{"compound": "Se6SnZr2", "space_group": "P-31m", "method": "PET-OMat-S+D3(BJ) (machine-learned potential)", "remark": "without LO-TO splitting", "highest zone-center phonon [cm⁻¹]": 247}
{"compound": "Ba2Li3NiSi2", "space_group": "P3m1", "method": "MACE-MPA-0 (machine-learned potential)", "lowest optical phonon at the zone centre (negative if imaginary) [cm⁻¹]": 35.42}
{"compound": "V3Zn2", "space_group": "I4/mmm", "system": "+0.5% [110] uniaxial strain", "method": "r2SCAN meta-GGA", "volume [Å³ per atom]": 13.4}
{"compound": "AgAlS2", "space_group": "Pna21", "system": "-1.5% [001] uniaxial strain", "method": "r2SCAN+SOC", "remark": "doubtful", "hole mass (harmonic mean over directions) [m_e]": 1.154}